Computed values

cadmium diphosphide (Pna21) (-2.4% equibiaxial strain in (001)) was studied in HSE06, where its lowest optical-branch frequency at the BZ center (negative for an imaginary mode) equals 59.42 cm^-1.
FrK2TaO4 (I-42m) was studied in r²SCAN, where its lowest optical-branch frequency at the BZ center (negative for an imaginary mode) equals 54.56 cm^-1.
RbTlGe2Cl6 (R3) was studied in PBEsol, where its lowest optical-branch frequency at the BZ center (negative for an imaginary mode) equals 29.62 cm^-1, its mean high-frequency relative permittivity equals 4.491 and its long-wavelength refractive index n_∞ averaged over polarisation directions equals 2.119.
MgZn2S3 (R3m) was studied in PBEsol, where its lowest optical-branch frequency at the BZ center (negative for an imaginary mode) equals 59.71 cm^-1, its directionally averaged lattice thermal conductivity κ_L at room temperature equals 15.65 W m⁻¹ K⁻¹, its 300 K lattice thermal conductivity (LTC) transverse to the c axis equals 17.20 W m⁻¹ K⁻¹, its phonon thermal conductivity along the c-axis at room temperature equals 12.56 W m⁻¹ K⁻¹ and its mean κ_lat of the monoisotopic crystal at room temperature equals 16.33 W m⁻¹ K⁻¹.
In experiments on unstrained AlP (cubic, F-43m), the thermal conductivity is 92 W/(m K). In experiments on unstrained AlP (zincblende, F-43m), the thermal conductivity is 90 W/(m K) (298 K). 2H-aluminum phosphide (+0.8% equibiaxial strain in (0001)) was studied in r²SCAN, where its lowest optical-branch frequency at the BZ center (negative for an imaginary mode) equals 112.9 cm^-1, its directionally averaged lattice thermal conductivity κ_L at room temperature equals 95.78 W m⁻¹ K⁻¹, its 300 K lattice thermal conductivity (LTC) transverse to the c axis equals 98.24 W m⁻¹ K⁻¹, its phonon thermal conductivity along the c-axis at room temperature equals 90.88 W m⁻¹ K⁻¹ and its mean κ_lat of the monoisotopic crystal at room temperature equals 95.78 W m⁻¹ K⁻¹.
MgScAu2Si2 (P-6m2) was studied in PBEsol, where its lowest optical-branch frequency at the BZ center (negative for an imaginary mode) equals 78.50 cm^-1.
La2PtSe (R-3m) was studied in r²SCAN, where its lowest optical-branch frequency at the BZ center (negative for an imaginary mode) equals 69.65 cm^-1.
Within PET-MAD-S 1.6 (machine-learned potential), Pb3SnS2Se2 (Cmmm) (under an applied pressure of 4 GPa) is found to have a lowest optical-branch frequency at the BZ center (negative for an imaginary mode) of -70.80 cm^-1.
RhCu5 (R32) was studied in PBEsol, where its lowest optical-branch frequency at the BZ center (negative for an imaginary mode) equals 106.3 cm^-1, its e-ph resistivity at room temperature (I ∥ ab) equals 5.931 μΩ cm, its 300 K lattice-scattering resistivity along c equals 8.507 μΩ cm, its λ_ep equals 0.131 and its electronic mean free path at room temperature equals 17.04 nm.
CrMoNi8 (P4/m) was studied in PBEsol, where its lowest optical-branch frequency at the BZ center (negative for an imaginary mode) equals 160.3 cm^-1.
Within HSE06, ScRh2NiB (P4/mmm) (-1.5% equibiaxial strain in (110)) is found to have a lowest optical-branch frequency at the BZ center (negative for an imaginary mode) of 111.7 cm^-1.
Within EAM (force field), Ta2AlCo5 (C222) is found to have a lowest optical-branch frequency at the BZ center (negative for an imaginary mode) of 71.38 cm^-1.
titanium monosulfide (P63/mmc) (-0.8% equibiaxial strain in (10-10)) was studied in PBEsol, where its lowest optical-branch frequency at the BZ center (negative for an imaginary mode) equals 258.5 cm^-1.
Within PBEsol, NiHgF6 (R-3) is found to have a lowest optical-branch frequency at the BZ center (negative for an imaginary mode) of 105.7 cm^-1.
Within HSE06, bismuth-I (+3% [1-100] uniaxial strain, lateral dimensions fixed) is found to have a lowest optical-branch frequency at the BZ center (negative for an imaginary mode) of 86.67 cm^-1.
chlorogermane (Cmc21) (under an applied pressure of 3 GPa) was studied in PET-OMat-S+D3(BJ) (machine-learned potential), where its lowest optical-branch frequency at the BZ center (negative for an imaginary mode) equals 54.20 cm^-1.
Within PET-MAD-S 1.6 (machine-learned potential), Zn3STe2 (Imm2) is found to have a lowest optical-branch frequency at the BZ center (negative for an imaginary mode) of 59.63 cm^-1.
Hf4CoSi (I422) was studied in PBEsol, where its lowest optical-branch frequency at the BZ center (negative for an imaginary mode) equals 23.50 cm^-1, its e-ph resistivity at room temperature (I ∥ ab) equals 255.4 μΩ cm, its 300 K lattice-scattering resistivity along c equals 50.59 μΩ cm, its λ_ep equals 0.788 and its electronic mean free path at room temperature equals 1.681 nm.
LaRu2Si2N (I4/mmm) (-3% [110] uniaxial strain) was studied in PBEsol, where its lowest optical-branch frequency at the BZ center (negative for an imaginary mode) equals 85.34 cm^-1.
Within MACE-MPA-0 (machine-learned potential), SrCaPt3Zn (R3m) (+0.75% [1-100] uniaxial strain) is found to have a lowest optical-branch frequency at the BZ center (negative for an imaginary mode) of 71.84 cm^-1.
Within MACE-MPA-0 (machine-learned potential), CuAg2SnTe4 (I-42m) is found to have a lowest optical-branch frequency at the BZ center (negative for an imaginary mode) of 40.91 cm^-1.
MgScIrCu (F-43m) was studied in MACE-MPA-0 (machine-learned potential), where its lowest optical-branch frequency at the BZ center (negative for an imaginary mode) equals 96.13 cm^-1.
Within r²SCAN, TiRh2Sn (I4/mmm) is found to have a lowest optical-branch frequency at the BZ center (negative for an imaginary mode) of 119.4 cm^-1.
Within PBEsol, Nb2MoIr (Fm-3m) is found to have a lowest optical-branch frequency at the BZ center (negative for an imaginary mode) of 142.1 cm^-1, a λ_ep of 1.677 and an electronic mean free path at room temperature of 2.195 nm.